OsSb2O7 in C2/c; r²SCAN+rVV10; total magnetic moment per atom 0.0 Bohr magnetons per atom
Sb3S4 in Pnma; r²SCAN+rVV10; volume per atom 26 Å³/atom
La4Co4Tl in Cmc21, double counting: fixed, bands: r2scan, kelvin: 600; r²SCAN+DMFT at 600 K with a fixed double counting; spectral weight on magnetic ions normalised to the total at the poorer edge of the DMFT energy gap, assigned 0 if there is no gap or a broad band sets it 0.00 %
LuCuO3 in Pnma, (021) slab; r²SCAN+U; surface energy γ 1.4 J/m²
hexagonal Sc3In; the RPA on formation and cohesion (on r²SCAN's orbitals) (remark: from fcc In); RPA formation energy -0.27 eV per atom
Ti2AuZnSb3 in Cm; r2SCAN; maximum local magnetic moment 0.53 μB; μ0M 0.00 T; magnitude of the spin polarization at the Fermi level 0.00 %; energy of the lowest non-ferromagnetic order relative to the ferromagnetic state -18 meV per magnetic atom
Cu2RuO5 in Imma; r2SCAN; volume per atom 13 Å³/atom
L21 Ru2MnGa, (331) slab; r2SCAN; surface energy γ 2.7 J/m²
InGe3N5 in P21; r2SCAN; heat of formation 0.0 eV per atom
LuIn3O6 in C2, non-spin-polarized; r2SCAN; volume per atom 13 Å³/atom
AlSi6 in Imma; r2SCAN; total magnetic moment per atom 0.0 Bohr magnetons per atom
PrCd3 in Fm-3m; r2SCAN; volume per atom 24 Å³/atom
PbMg2O4 in Pnma; r2SCAN; total magnetic moment per atom 0.0 Bohr magnetons per atom
InCr2W2O3F9 in R32; the RPA on the spins' coupling (on r²SCAN+U's orbitals); E_AFM − EFM (RPA) -37 meV per magnetic atom
SrPdSi in P213; r2SCAN; bulk modulus B0 75 GPa
Ni6CoMn8O23F in P1; HSE06; calculated min. direct gap 2.39 eV; mass per unit volume 5.58 g/cm3; decomposition energy ΔEd (compound minus competing phases) 28 meV atom⁻¹
Hg2ZnTe3 in Cc; HSE06; calculated min. direct gap 0.66 eV; calculated band gap in the presence of spin-orbit coupling 0.36 eV
SrAl12O19 in P63/mmc; r2SCAN; heat of formation -3.3 eV per atom
Na4AlNH4 in Cmc21; r²SCAN+rVV10; heat of formation -0.5 eV per atom
YTi3Mo2Fe12 in P-62m; r2SCAN; heat of formation 0.0 eV per atom
Sc2MnAlBi in Pmc21; r²SCAN+rVV10 (remark: the magnetic order is undecided); maximum local magnetic moment 3.52 μB; μ0M 0.33 T; magnitude of the spin polarization at the Fermi level 25 %; energy of the lowest non-ferromagnetic order relative to the ferromagnetic state 2 meV per magnetic atom
VSb2Se7 in P-1; r²SCAN+rVV10; maximum local magnetic moment 1.74 μB; μ0M 0.00 T; magnitude of the spin polarization at the Fermi level 0.00 %; energy of the lowest non-ferromagnetic order relative to the ferromagnetic state -93 meV per magnetic atom
CaTi2Te5 in P4/mmm; r2SCAN; volume per atom 29 Å³/atom
PtVSbS6 in P2/m; HSE06+D3; volume per atom 19 Å³/atom
CuWO3(NO3) in P21; r²SCAN+rVV10; volume per atom 13 Å³/atom
Na15Nd12Bi7O36 in P1; HSE06 (remark: 4f levels left out); calculated min. direct gap 2.79 eV; calculated band gap in the presence of spin-orbit coupling 2.43 eV
CdMn3Ti2O8 in C2221; r²SCAN+U; E(lowest collinear) − E(spin spiral) 0.0 meV per magnetic atom; departure from collinearity between the closest mutually rotated neighbouring moments in the spiral 0.00 degrees; spin-spiral rotation angle per unit length 0 ° per nm
Rh2ZrO5 in P-1; r2SCAN; heat of formation -1.8 eV per atom
Ga2TaO3 in P2; r2SCAN; volume per atom 14 Å³/atom
La2YRhO6 in C2/c; r²SCAN+rVV10; volume per atom 15 Å³/atom
GeMoO5 in Cc; r²SCAN+rVV10; mass per unit volume 5.43 g/cm3; decomposition energy ΔEd (compound minus competing phases) 71 meV atom⁻¹; cohesive energy per atom 5.41 eV per atom; electronic DOS g(EF) 0.06 per eV per atom
Hf3WN6 in P21/c, no spin; r2SCAN; volume per atom 11 Å³/atom